First-principles data

Crystal	System	Functional	Remark	Bonded Ge–H distance [Å]	d_min(Ge–Ge) [Å]	Maximum Ge–Ge bond length [Å]	Bonded Ge–Si distance [Å]	Substrate–adsorbate bond distance d(Ge–Mo) [Å]
Si0.5Ge0.5(100), with OH on each dimer's Si and H on its Ge, on alternate sides of the row	surface Ge atom (bonded to H, 2 Ge and Si, and to Mo of the adsorbate; 1.7 Å below the adsorbate-free surface's top heavy atom) beside reacted MoO2Cl2 (split into Cl2MoO (on Ge and H) and O (on Ge and Si)), coverage 0.82 per nm²	r²SCAN+rVV10	one random arrangement of the alloy; other products may be lower	1.79	2.40	2.42	2.45	2.63